First-principles data

Within transition-state theory on r2SCAN+rVV10, the reaction [C4H12NSi]* + Ru(chd)(CO)3 → [C4H12NSi]Ru(chd)(CO)2* + CO (Ru(chd)(CO)3 = tricarbonyl(1,3-cyclohexadiene)ruthenium) at a full inhibitor layer of bis(dimethylamino)dimethylsilane (bound by SiMe2(NMe2)2 + H* → SiC4H12N* + C2H7N; 0.7 per nm²) on methylated amorphous SiO2 (a model of SiOCH), with 2.8 Si-CH3 and 1.4 OH per nm² (1.45 nm² cell, gas at 10 Pa) (remark: not checked against measurements; an unconfirmed saddle; one patch of a glass that a learned potential made; the slab may have a lower form; with estimated vibrations) is found to have a log10 of the site-normalised net rate (s⁻¹) at 150 °C, parallel reactions not considered of -17.4, a log10 of the site-normalised net rate (s⁻¹) at 250 °C, parallel reactions not considered of -14.4 and a log10 of the site-normalised net rate (s⁻¹) at 350 °C, parallel reactions not considered of -12.3.
The reaction Hf(NMe2)4 → Hf(NMe2)3* + NMe2* (Hf(NMe2)4 = tetrakis(dimethylamido)hafnium) at a full inhibitor layer of (dimethylamino)trimethylsilane (bound by SiMe3(NMe2) → SiC5H14N* + ½ H2; 2.0 per nm²) on clean Mo(110) surface (1.54 nm² cell, gas at 10 Pa) was studied in transition-state theory on rev-vdW-DF2//r2SCAN+rVV10 (remark: not checked against measurements; the inhibitors move aside, over an unknown barrier; the product can fall back, so it assumes a further step that takes 1 s; with estimated vibrations), where its log10 of the site-normalised net rate (s⁻¹) at 150 °C, parallel reactions not considered equals -26.6, its log10 of the site-normalised net rate (s⁻¹) at 250 °C, parallel reactions not considered equals -25.2 and its log10 of the site-normalised net rate (s⁻¹) at 350 °C, parallel reactions not considered equals -24.2.
Within transition-state theory on rev-vdW-DF2//r2SCAN+rVV10, the reaction Hf(NMe2)4 → C8H23HfN4* + H* (by C-H scission; Hf(NMe2)4 = tetrakis(dimethylamido)hafnium) at a full inhibitor layer of methanesulfonic acid (bound by MeSO3H → CH3SO3* + ½ H2; 5.4 per nm²) on clean Cu(111) surface (1.48 nm² cell, gas at 10 Pa) (remark: not checked against measurements; an inhibitor lifts off the surface, over an unknown barrier; an unconfirmed saddle; includes a rearrangement of the surface; the inhibitors move aside, over an unknown barrier; the reference layer relaxed to a lower form; with estimated vibrations) is found to have a log10 of the site-normalised net rate (s⁻¹) at 150 °C, parallel reactions not considered of -10.6, a log10 of the site-normalised net rate (s⁻¹) at 250 °C, parallel reactions not considered of -9.6 and a log10 of the site-normalised net rate (s⁻¹) at 350 °C, parallel reactions not considered of -8.9.
Within transition-state theory on optB88-vdW//r2SCAN+rVV10, the reaction Hf(MeCp)2Me(OMe) → Hf(MeCp)2(OMe)* + Me* (Hf(MeCp)2Me(OMe) = methoxo(methyl)bis(methylcyclopentadienyl)hafnium) at a full inhibitor layer of acetylacetone (enol) (bound by Hacac → C5H7O2* + ½ H2; 2.7 per nm²), less one molecule per cell, on clean W(110) surface (1.48 nm² cell, gas at 10 Pa) (remark: not checked against measurements; no saddle was found; the product can fall back, so it assumes a further step that takes 1 s; the products lie above the transition state; with estimated vibrations) is found to have a log10 of the site-normalised net rate (s⁻¹) at 150 °C, parallel reactions not considered of -13.6, a log10 of the site-normalised net rate (s⁻¹) at 250 °C, parallel reactions not considered of -13.8 and a log10 of the site-normalised net rate (s⁻¹) at 350 °C, parallel reactions not considered of -14.4.
Within transition-state theory on HSE06-D3(BJ)//r2SCAN+rVV10, the reaction [C2H3O2]* + Hf(OtBu)4 → OtBu* + [C2H3O2]Hf(OtBu)3* (Hf(OtBu)4 = tetrakis(tert-butoxo)hafnium) at a full inhibitor layer of acetic acid (bound by AcOH + OH* → C2H3O2* + H2O; 6.7 per nm²), less one molecule per cell, on amorphous HfO2 with 6.7 OH per nm² (1.19 nm² cell, gas at 10 Pa) (remark: not checked against measurements; crowded by its periodic images; from a constrained structure, not a true saddle; one patch of a glass that a learned potential made; other bonds change too; the product can fall back, so it assumes a further step that takes 1 s; with estimated vibrations) is found to have a log10 of the site-normalised net rate (s⁻¹) at 150 °C, parallel reactions not considered of -17.0, a log10 of the site-normalised net rate (s⁻¹) at 250 °C, parallel reactions not considered of -14.8 and a log10 of the site-normalised net rate (s⁻¹) at 350 °C, parallel reactions not considered of -13.9.
The reaction Mo(CO)6 → MoC6O6(NH2)* (in which the surface's Si-N bond parts, with what it took from the surface in brackets) at a full inhibitor layer of CF3COOH (bound by CF3COOH + NH2* → C2O2F3* + NH3; 3.4 per nm²), less one molecule per cell, on amorphous Si3N4 with surface densities of 4.3 NH2 and 4.3 NH per nm² (1.16 nm² cell, gas at 10 Pa) was studied in transition-state theory on ωB97M-V//r2SCAN+rVV10 (remark: not checked against measurements; its edge-sharing tetrahedra may be unusually reactive; one patch of a glass that a learned potential made; the slab has a lower form; with estimated vibrations), where its log10 of the site-normalised net rate (s⁻¹) at 150 °C, parallel reactions not considered equals -20.3, its log10 of the site-normalised net rate (s⁻¹) at 250 °C, parallel reactions not considered equals -16.5 and its log10 of the site-normalised net rate (s⁻¹) at 350 °C, parallel reactions not considered equals -13.9.
The reaction HfCl4 → HfCl3* + Cl* at a full inhibitor layer of CF3COOH (bound by CF3COOH → C2O2F3* + ½ H2; 6.3 per nm²) on clean Ru(0001) surface (1.57 nm² cell, gas at 10 Pa) was studied in transition-state theory on optB88-vdW//r2SCAN+rVV10 (remark: not checked against measurements; the inhibitors move aside, over an unknown barrier; with estimated vibrations), where its log10 of the site-normalised net rate (s⁻¹) at 150 °C, parallel reactions not considered equals -25.4, its log10 of the site-normalised net rate (s⁻¹) at 250 °C, parallel reactions not considered equals -20.7 and its log10 of the site-normalised net rate (s⁻¹) at 350 °C, parallel reactions not considered equals -17.4.
The reaction W(CO)6 → W(CO)5* + CO at a full inhibitor layer of (dimethylamino)trimethylsilane (bound by SiMe3(NMe2) + H* → SiC3H9* + C2H7N; 2.7 per nm²) on OH-terminated amorphous Al2O3 (7.2 OH nm⁻²) (1.11 nm² cell, gas at 10 Pa) was studied in transition-state theory on optB88-vdW//r2SCAN+rVV10 (remark: not checked against measurements; one patch of a glass that a learned potential made; the slab has a lower form; with estimated vibrations), where its log10 of the site-normalised net rate (s⁻¹) at 150 °C, parallel reactions not considered equals -26.9, its log10 of the site-normalised net rate (s⁻¹) at 250 °C, parallel reactions not considered equals -21.9 and its log10 of the site-normalised net rate (s⁻¹) at 350 °C, parallel reactions not considered equals -18.4.
The reaction O-H* + MoO2Cl2 → O-MoO2Cl* + HCl at a full inhibitor layer of acetic acid (bound by AcOH + OH* → C2H3O2* + H2O; 3.4 per nm²) on amorphous WO3 with 4.1 OH per nm² (a model of tungsten's native oxide) (1.46 nm² cell, gas at 10 Pa) was studied in transition-state theory on HSE06-D3(BJ)//r2SCAN+rVV10 (remark: not checked against measurements; an unconfirmed saddle; one patch of a glass that a learned potential made; with estimated vibrations), where its log10 of the site-normalised net rate (s⁻¹) at 250 °C, parallel reactions not considered equals -7.3, its log10 of the site-normalised net rate (s⁻¹) at 400 °C, parallel reactions not considered equals -5.9 and its log10 of the site-normalised net rate (s⁻¹) at 550 °C, parallel reactions not considered equals -4.9.
Within transition-state theory on rev-vdW-DF2//r2SCAN+rVV10, the reaction C4H9S* → C4H8 + SH* at a full inhibitor layer of butanethiol (bound by BuSH + NH2* → C4H9S* + NH3; 3.4 per nm²) on Si(100)-(2×1), with one NH2 and one H on each dimer, and every NH2 on the same side of the row (1.18 nm² cell) (remark: r2SCAN+rVV10 missed its lab check on layers' densities and losses) is found to have a log10 of the site-normalised net rate (s⁻¹) at 150 °C, parallel reactions not considered of -11.8, a log10 of the site-normalised net rate (s⁻¹) at 250 °C, parallel reactions not considered of -6.7, a log10 of the site-normalised net rate (s⁻¹) at 350 °C, parallel reactions not considered of -3.3 and a log10 of the site-normalised net rate (s⁻¹) at 450 °C, parallel reactions not considered of -0.8.
The reaction aniline → NHPh* + H* (by N-H scission, with the H going to the surface's N) on clean TiN(100) (1.16 nm² cell, gas at 10 Pa) was studied in transition-state theory on r2SCAN+rVV10 (remark: this method missed its lab check on sticking probabilities; the product can fall back, so it assumes a further step that takes 1 s; with estimated vibrations), where its log10 of the site-normalised net rate (s⁻¹) at 150 °C, parallel reactions not considered equals -6.8, its log10 of the site-normalised net rate (s⁻¹) at 250 °C, parallel reactions not considered equals -6.9, its log10 of the site-normalised net rate (s⁻¹) at 350 °C, parallel reactions not considered equals -8.0 and its log10 of the site-normalised net rate (s⁻¹) at 450 °C, parallel reactions not considered equals -8.8.